Task: estimate the DD-r2SCAN result for a Te vacancy in ZnTe (net spin 1 μB at charge +1 and 0 μB at charge 0) (remark: one charge is never the lowest (negative U); one vibration describes it poorly; other motions may carry the capture; from an extrapolated curve; such barriers missed their lab check, and real ones can be far lower).
Answer: electron capture barrier from Marcus theory (initial charge state +1) 0.11 eV

Task: estimate the optB88-vdW//rev-vdW-DF2 result for the reaction of adsorbed TiCl₄ with adsorbed SiH₃ to adsorbed TiCl₃ and adsorbed SiH₃Cl on Si/Ti-terminated C54-TiSi₂(131) (axes a < b < c) (remark: the same calculation in rev-vdW-DF2 missed its lab check; the saddle has no imaginary mode on a rigid slab; the barrier may be too low, as DFT didn't follow the whole path).
Answer: activation energy relative to the separately adsorbed reactants 1.28 eV

Task: estimate the r2SCAN ΔSCF result for F on O's site next to Sc on Hf's site in HfZrO4 (space group Pc) (polar orthorhombic phase, Hf and Zr in alternate (001) planes, charge 0, on the O site with 2 Hf at 2.04 to 2.13 Å and 1 Zr at 2.17 Å, atom: Hf with 6 O at 2.02 to 2.23 Å and 1 F at 2.25 Å, 2.3 Å from the defect) (remark: such values missed their lab check, which had only other elements; the frozen core may make Hf's shifts 10 to 20% too large).
Answer: ΔBE(Hf 4f) vs. defect-free bulk 0.19 eV, Hf 4f BE shift due to initial-state effects, relative to the perfect lattice 0.17 eV and ΔE_B(Hf 4f) due to final-state effects (vs. the pristine host) 0.02 eV

Q: What does binary-encounter-Bethe (BEB) theory on G0W0 levels//ωB97X-D3(BJ) give for gaseous Ta(NtBu)(NH2)3 (name: triamido(tert-butylimido)tantalum) (remark: not checked against measurements)?
A: The Maxwell-averaged electron ionisation rate coefficient ⟨σv⟩ at T_e = 2 eV is 1.1e-15 m³/s, the Maxwell-averaged electron ionisation rate coefficient ⟨σv⟩ at T_e = 3 eV is 7.6e-15 m³/s, the Maxwell-averaged electron ionisation rate coefficient ⟨σv⟩ at T_e = 5 eV is 4.4e-14 m³/s and the Maxwell-averaged electron ionisation rate coefficient ⟨σv⟩ at T_e = 10 eV is 2.1e-13 m³/s.

Q: What does HSE06+D3(BJ) give for interstitial H near the interface of amorphous SiO2 on monolayer MoS2 (0.4 Å into the monolayer MoS2 from interface 1, bonded to 1 O at charge +1, bonded to 1 H at charge -1) (remark: one site in one model; a metastable level; includes a wider rearrangement of the stack; its depth differs with its charge; this method missed its lab check)?
A: The trap level E_t(+1/0) measured from E_V of the MoS₂ monolayer is 1.82 eV, the (+1/0) CTL below the CBM of monolayer MoS₂ is 0.30 eV, the defect level (+1/0) above E_V of a-SiO₂ is 4.52 eV and the separation between the amorphous SiO₂ conduction-band edge and the +1/0 trap level, E_C − E_t is 2.95 eV.

Q: What does one-shot HSE06 on r2SCAN+rVV10 orbitals and geometries give for a T-phase (P42/nmc) ZrO₂ (101) film with 6 layers of metal ions and vacuum on both sides (indexed on a 3.6 × 3.6 × 5.2 Å cell, bare, doped with 1 La for Zr and 1 F for O per 45 Å² cell, dopants in the second cation layer) (remark: not checked against measurements; the k-mesh can miss a band edge)?
A: The ionization energy of the surface near the dopants is 7.56 eV, the IE (face away from the dopants) is 7.27 eV, the E_vac − E_CBM at the surface near the dopants is 2.70 eV, the electron affinity of the far surface is 2.41 eV and the computed band gap (counting any surface states) is 4.86 eV.

Q: What does r2SCAN on HSE06 geometries give for the C-C pair (C_B–C_N) in hexagonal BN (at the measured lattice, charge -1, spin 1/2, about C2v symmetry, nucleus: B with 2 N at 1.46 to 1.47 Å and 1 C at 1.48 Å, 2.51 Å from the atom with the most spin, mean of 2 alike)?
A: The e²qQ/h for ¹¹B is 3.48 MHz and the ∫(ρ↑ − ρ↓) dV over the atom's Voronoi cell is 0.068 electrons.

Task: estimate the DD-PBE0 on HSE06 geometries result for the B-Si pair (B_C–Si_C) in 4H-SiC (4H polytype, charge 0, spin 1/2, on the quasi-cubic site of C and the quasi-cubic site of C, about C1 symmetry, nucleus: Si with 4 Si at 2.16 to 2.20 Å, part of the defect, 2.95 Å from the atom with the most spin) (remark: the isotropic part lacks core polarization).
Answer: isotropic ²⁹Si hyperfine parameter A_iso -38.5 MHz and A_dip(²⁹Si) (A∥ = A_iso + 2A_dip) -29.6 MHz

Q: What does DFT (PBEsol) give for polar orthorhombic (Pca21) HfO2 with Be on 3.12% of the cation sites and compensating vacancies on 1.56% of the O sites ((111) film at 0% biaxial strain, one quasi-random Hf31BeO63 cell, lowest unconstrained path found for polarization reversal in 32 formula units) (remark: not checked against measurements)?
A: The polarisation switching barrier is 42.1 meV per formula unit.

Task: estimate the optB88-vdW//rev-vdW-DF2 result for Mo(CO)₆* → Mo(CO)₅* + CO* on silicon-terminated tetragonal MoSi₂(112) with 4.8 preadsorbed I/nm² (1.65 nm² cell) (remark: the same calculation in rev-vdW-DF2 missed its lab check on clean surfaces' barriers; it binds differently on the clean surface).
Answer: transition-state destabilization relative to the clean surface, both energies referenced to the gas (positive = less stable) 0.75 eV

Task: estimate the RPBE//r2SCAN+rVV10 result for the reaction O-H* + GaCl3 → O-GaCl2* + HCl (first ligand exchange) on hydroxylated monoclinic HfO2(-111), with 2.3 terminal OH and 2.3 bridging OH per nm² (1.31 nm² cell) (remark: r2SCAN+rVV10 missed its lab check on barriers; a higher saddle may lie on the way).
Answer: E_act (adsorbed reactants → TS) 1.21 eV, E_TS relative to the separated reactants 0.12 eV, reverse barrier from an intermediate 0.61 eV and maximum rise in energy from any state to a later one on the full reaction and desorption profile 1.21 eV

Q: What does DD-PBE0 give for interstitial H in amorphous In2O3 (in cells of 150 atoms) (150-atom sample no. 6, Fermi level at the conduction band minimum, against ½H2) (remark: a learned potential made the glass; the activation energy is too high, to judge by measurements on In-Ga-Zn oxides)?
A: The combined formation (lowest) and long-range migration energy, E_f + E_b, in the +1 charge state is -0.03 eV.